Computed values

Compound & System & Functional & QTAIM atomic charge of Hf in the ground state [e] & Defect-induced change in the Bader charge on hafnium [e] \\
\hline
baddeleyite-type HfO2 & C-on-O substitution paired with a Ta-on-Hf substitution (C_O–Ta_Hf), charge -1, on the O site with 4 Hf at 2.14 to 2.25 Å, atom: Hf with 6 O at 2.06 to 2.28 Å and 1 C at 2.17 Å, 2.2 Å from the defect & DFT (r2SCAN) & 2.53 & -0.12 \\